{"compound": "YTaN2O", "space_group": "Pmc21", "system": "at 5 GPa", "method": "DFT (PBEsol)", "directional harmonic mean hole mass ⟨1/mh*⟩⁻¹ [m0]": 1.155}
{"compound": "Pd5Zn", "space_group": "C2/m", "method": "DFT (PBEsol)", "remark": "without LO-TO splitting", "highest optical phonon frequency at Γ [cm⁻¹]": 236}
{"compound": "LaZnSi2", "space_group": "P21/m", "system": "-0.75% uniaxial strain along [100]", "method": "DFT (r2SCAN)", "DOS near EF (about ±0.2 eV) [states/eV per atom]": 0.328, "E(ε) − E(0) [meV/atom]": 0.298, "uniaxial stress (+ tensile, − compressive) [GPa]": -0.541}
{"compound": "ordered In0.25Al0.75Sb0.625As0.375", "space_group": "P3m1", "system": "ε_biax = -1.5% in the (0001) plane", "method": "PET-OMAD-S (machine-learned potential)", "volume [Å3/atom]": 27.4}
{"compound": "Hf4AuHgC2", "space_group": "P-6m2", "method": "DFT (r2SCAN)", "E_f [eV/atom]": -0.80}
{"compound": "Pb3S2Te", "space_group": "P6_3mc", "method": "DFT (r2SCAN)", "crystallographic density Dx [g/cc]": 6.010, "nearest-neighbor distance averaged over all atoms [Å]": 2.858, "a [Å]": 5.050, "c-axis length [Å]": 20.35, "average of the 4 shortest interatomic distances from the Pb site [Å]": 2.957}
{"compound": "C2HgN2Se2", "space_group": "C2/m", "method": "r2SCAN+D4", "average electron effective mass [m0]": 0.71}
{"compound": "Sc3GaO", "space_group": "Pm-3m", "method": "DFT (PBEsol)", "remark": "without LO-TO splitting", "highest optical phonon frequency at Γ [cm⁻¹]": 532}
{"compound": "PbSn2Mg2Te5", "space_group": "I4mm", "system": "+3% uniaxial strain along [110], other dimensions held", "method": "TASK", "calculated direct gap Eg,dir [eV]": 1.087}
{"compound": "ordered Hf0.75Zr0.25P", "space_group": "P3m1", "method": "DFT (r2SCAN)", "volume [Å3/atom]": 18.1}
{"compound": "ordered Ga0.5Al0.5Te0.375Se0.125S0.5", "space_group": "P3m1", "system": "uniaxial strain ε = -3% along [11-20]", "method": "PBEsol0", "calculated direct gap Eg,dir [eV]": 1.963}
{"compound": "carbon diselenide", "space_group": "P4_2/mnm", "method": "r2SCAN+D3(BJ)", "remark": "doubtful", "average electron effective mass [m0]": 1.13}
{"compound": "ordered Hf2.5Ti0.5CN2", "space_group": "C2/m", "system": "ε_biax = +1% in the (001) plane", "method": "DFT (r2SCAN)", "volume [Å3/atom]": 11.7}
{"compound": "VGa4", "space_group": "Im-3m", "method": "DFT (PBEsol)", "crystallographic density Dx [g/cc]": 5.800, "nearest-neighbor distance averaged over all atoms [Å]": 2.484, "a [Å]": 5.737, "average of the 8 shortest interatomic distances from the V site [Å]": 2.484}
{"compound": "GaAl4PAs4", "space_group": "R3m", "method": "DFT (LDA)", "E_f [eV/atom]": -0.48}
{"compound": "MgBe2Zn2S5", "space_group": "R3m", "system": "ε_biax = -1% in the (10-10) plane", "method": "DFT (r2SCAN)", "average electron effective mass [m0]": 0.43}